r2SCAN+rVV10 + spin-orbit coupling predicts that Cu on Hf's site in free-standing monolayer 1T-HfS2 (remark: such values missed their lab check) has a (+/0) CTL above the VBM of 0.01 eV, a (+/0) CTL below the CBM of 1.55 eV, an ε(+1/0) − E_vac of -6.63 eV, a (0/-) CTL above the VBM of 0.24 eV, a (0/-) CTL below the CBM of 1.32 eV and an ε(0/-1) − E_vac of -6.40 eV.

hybrid DFT (HSE06) predicts that the Niᵢ defect in sinoite (Si₂ON₂) (remark: a lower state may be missing; less sure for a partly filled d or f shell; the host's gap may be too narrow; this method missed its lab check) has a (-/2-) CTL above the VBM of 5.24 eV and a (-/2-) CTL below the CBM of 1.35 eV.

dielectric-dependent range-separated hybrid r2SCAN gives V on W (substitutional) in a freestanding 2H-WTe₂ monolayer (remark: such values missed their lab check) a (0/-) CTL above the VBM of 0.76 eV, a (0/-) CTL below the CBM of 1.14 eV and an ε(0/-1) − E_vac of -4.44 eV.

G₀W₀@r2SCAN + r2SCAN relaxation energies predicts that the Na_B defect in cubic BAs in F-43m (remark: not converged with the cell's size; may be too deep; not checked against measurements) has a (+/0) CTL above the VBM of 0.50 eV.

r2SCAN with HSE06 band edges predicts that the Ruᵢ defect in monoclinic ZrO₂ in P2₁/c (remark: a lower state may be missing; less sure for a partly filled d or f shell; an unsure finite-size correction; the host's gap may be too narrow) has a (4+/3+) CTL above the VBM of 1.28 eV, a (4+/3+) CTL below the CBM of 3.93 eV, a (3+/2+) CTL above the VBM of 1.97 eV and a (3+/2+) CTL below the CBM of 3.24 eV.

hybrid DFT (HSE06) gives Au on Al's site in α-Al2O3 in R-3c (in its lowest form at each charge) (remark: not checked against measurements) a (0/-) CTL above the VBM of 3.70 eV, a d(E_T − E_V)/dp, 0/-1 level of 17 meV/GPa and a d(E_C − E_T)/dp, 0/-1 level of 35 meV/GPa.

DFT (r2SCAN) gives nitrogen substituting for oxygen in amorphous indium gallium zinc oxide (In:Ga:Zn = 10:1:1) (at an O site originally bonded to Ga at 1.86 Å, In at 2.18 Å, In at 2.24 Å, In at 2.28 Å) (remark: a learned potential made the glass; not checked against measurements, and a related check on crystals missed; one site in one model) a (+/-) CTL above the VBM of 0.42 eV.

r2SCAN+rVV10 + spin-orbit coupling predicts that H interstitial within a freestanding 2H-WSe₂ monolayer (remark: such values missed their lab check) has a (+/0) CTL above the VBM of 0.83 eV, a (+/0) CTL below the CBM of 0.58 eV, an ε(+1/0) − E_vac of -4.25 eV, a (0/-) CTL above the VBM of 1.65 eV, a (0/-) CTL below the CBM of -0.24 eV and an ε(0/-1) − E_vac of -3.44 eV.

DFT (r2SCAN) predicts that vanadium on the gallium site in InGaZnO₄ in P2/m (with its cations ordered, in its lowest form at each charge) (remark: one charge would lose its carrier to a band; not checked against measurements) has a (+/0) CTL above the VBM of 1.92 eV, a d(E_T − E_V)/dp, +1/0 level of -8 meV/GPa and a d(E_C − E_T)/dp, +1/0 level of 27 meV/GPa.

DD-r2SCAN predicts that the Mn_Si defect in c-Si (in its lowest form at each charge) has a (0/-) CTL above the VBM of 0.65 eV, a d(E_T − E_V)/dp, 0/-1 level of 3 meV/GPa and a d(E_C − E_T)/dp, 0/-1 level of -20 meV/GPa. Measurements on Si (Fd-3m) find a defect level below the conduction band of 0.43 eV (for Mn, acceptor, substitutional Mn).

r2SCAN+rVV10 + spin-orbit coupling gives an adatom of Sn on free-standing monolayer 2H-MoTe2 (remark: such values missed their lab check) a (0/-) CTL above the VBM of 1.31 eV, a (0/-) CTL below the CBM of -0.27 eV and an ε(0/-1) − E_vac of -3.63 eV.

DFT (r2SCAN) predicts that vanadium (V, which isn't a vacancy) on C's site in C in Fd-3m (in its lowest form at each charge) has a (0/-) CTL above the VBM of 2.51 eV, a d(E_T − E_V)/dp, 0/-1 level of 3 meV/GPa and a d(E_C − E_T)/dp, 0/-1 level of 2 meV/GPa.

G₀W₀@r2SCAN + r2SCAN relaxation energies predicts that Ba on Ge's site in zinc-blende GeSi in F-43m (remark: not converged with the cell's size; not checked against measurements) has a (0/-) CTL above the VBM of 0.65 eV.

r2SCAN+rVV10 predicts that Mg on W's site in free-standing monolayer 2H-WS2 (remark: such values missed their lab check) has a (-/2-) CTL above the VBM of 2.06 eV, a (-/2-) CTL below the CBM of -0.08 eV and an ε(-1/-2) − E_vac of -3.90 eV.

hybrid DFT (HSE06) predicts that the Mo_Pb defect in tetragonal PbTiO₃ in P4mm (remark: less sure for a partly filled d or f shell; the host's gap is unsure) has a (4+/3+) CTL above the VBM of 0.85 eV, a (4+/3+) CTL below the CBM of 2.30 eV, a (3+/2+) CTL above the VBM of 1.51 eV and a (3+/2+) CTL below the CBM of 1.64 eV.

HISS predicts that the Pb_Ga defect in hexagonal GaN (net spin 0 μB at charge +1 and 1 μB at charge 0) (remark: this method missed its lab check) has a (+/0) CTL above the VBM of 3.21 eV and a (+/0) CTL below the CBM of 0.85 eV.

hybrid DFT (HSE06) gives the Hᵢ defect in cristobalite-like GeSe₂ in I-42d (remark: the host's gap may be too narrow; not checked against measurements) a (+/-) CTL above the VBM of 1.57 eV and a (+/-) CTL below the CBM of 0.90 eV.

hybrid DFT (HSE06) gives a B_Al-Si_Al pair in wurtzite AlN (in its lowest form at each charge) (remark: not checked against measurements) a (0/-) CTL above the VBM of 5.14 eV, a d(E_T − E_V)/dp, 0/-1 level of 17 meV/GPa and a d(E_C − E_T)/dp, 0/-1 level of 26 meV/GPa.

DD-r2SCAN predicts that C on O's site next to F on O's site in HfZrO4 in Pc (an ordered alloy, in its lowest form at each charge) (remark: not checked against measurements) has a (-/2-) CTL above the VBM of 5.98 eV, a d(E_T − E_V)/dp, -1/-2 level of 22 meV/GPa and a d(E_C − E_T)/dp, -1/-2 level of -8 meV/GPa.

rev-vdW-DF2 predicts that Te_S point defect in suspended monolayer GaS (remark: such values missed their lab check) has a (+/0) CTL above the VBM of -0.34 eV, a (+/0) CTL below the CBM of 2.77 eV and an ε(+1/0) − E_vac of -6.78 eV.

rev-vdW-DF2 predicts that V_MoV_Se vacancy complex on adjacent sites in freestanding monolayer 2H-MoSe₂ (remark: such values missed their lab check) has a (-/2-) CTL above the VBM of 1.62 eV, a (-/2-) CTL below the CBM of -0.12 eV and an ε(-1/-2) − E_vac of -3.92 eV.

r2SCAN+rVV10 gives Nb_Ti point defect in suspended monolayer TiS₃ (remark: such values missed their lab check) a (+/0) CTL above the VBM of 0.10 eV, a (+/0) CTL below the CBM of 0.42 eV and an ε(+1/0) − E_vac of -5.49 eV.

DD-RSH-CAM predicts that the Taᵢ defect in zinc-blende BN (remark: a lower state may be missing; spin-orbit coupling matters here, and is left out; less sure for a partly filled d or f shell; an unsure finite-size correction; the guest may have taken a host atom's site; this method missed its lab check) has a (5+/4+) CTL above the VBM of 0.99 eV and a (5+/4+) CTL below the CBM of 5.56 eV.

dielectric-dependent range-separated hybrid r2SCAN predicts that an adatom of Sn on free-standing monolayer SnSe (puckered) (remark: such values missed their lab check) has a (2+/+) CTL above the VBM of 0.87 eV, a (2+/+) CTL below the CBM of 1.32 eV, an ε(+2/+1) − E_vac of -4.21 eV, a (+/0) CTL above the VBM of 0.99 eV, a (+/0) CTL below the CBM of 1.20 eV and an ε(+1/0) − E_vac of -4.09 eV.

DFT (r2SCAN) gives the V_Hf defect in HfO₂ in Pca2₁ (net spin 0 μB at charge 0 and 1 μB at charge -1) (remark: the same atoms are lower as another defect; this method missed its lab check) a (0/-) CTL above the VBM of 0.70 eV and a (0/-) CTL below the CBM of 4.24 eV.

DD-RSH-CAM + a hydrogenic model with r2SCAN's band mass predicts that the Nᵢ defect in alpha-As₂Se₃ (remark: a lower state may be missing; this method missed its lab check) has a (0/-) CTL above the VBM of 0.08 eV and a (0/-) CTL below the CBM of 2.11 eV.

r2SCAN+rVV10 + spin-orbit coupling predicts that substrate-free 1L-MoSi₂N₄ with one adsorbed H atom (remark: a shallow level, mostly set by the cell's size; depends on the cell's size; one charge is never the lowest in HSE06 (negative U); such values missed their lab check) has a (+/0) CTL above the VBM of 1.37 eV, a (+/0) CTL below the CBM of 0.53 eV and an ε(+1/0) − E_vac of -4.10 eV.

HSE06 + a hydrogenic model with r2SCAN's band mass predicts that the S_N defect in anosovite-type Ta₃N₅ (on the 8f site with 3 Ta neighbours at a mean 2.01 Å) (remark: this method missed its lab check) has a (+/0) CTL above the VBM of 2.27 eV and a (+/0) CTL below the CBM of 0.00 eV.

DD-PBE0 on r2SCAN geometries gives an extra Zn atom in amorphous silicon oxycarbide with 9% C and no H (mean over cells' lowest sites) (remark: not checked against measurements; the glass is a bond-switching model) a (2+/0) CTL above the VBM of 3.38 eV.

hybrid DFT (HSE06) gives the Rh_C defect in 4H-SiC in P6₃mc (on the 2a site with 4 Si neighbours at a mean 1.89 Å) (remark: less sure for a partly filled d or f shell; a charge may not be stable; the host's gap may be too narrow) a (+/0) CTL above the VBM of 2.46 eV, a (+/0) CTL below the CBM of 0.68 eV, a (0/-) CTL above the VBM of 2.58 eV and a (0/-) CTL below the CBM of 0.56 eV.

G₀W₀@r2SCAN + r2SCAN relaxation energies predicts that vanadium on the zinc site in B4 ZnO (remark: less sure for a partly filled d or f shell; an unsure finite-size correction; the host's gap may be too narrow; not converged with the cell's size; not checked against measurements) has a (3+/2+) CTL above the VBM of 1.14 eV.

HSE06 on r2SCAN geometries predicts that amorphous La₂Si₂O₇ with one added Cu atom (mean over cells' lowest sites) (remark: not checked against measurements; a learned potential made the glass) has a (2+/+) CTL above the VBM of 2.53 eV and a (+/-) CTL above the VBM of 4.40 eV.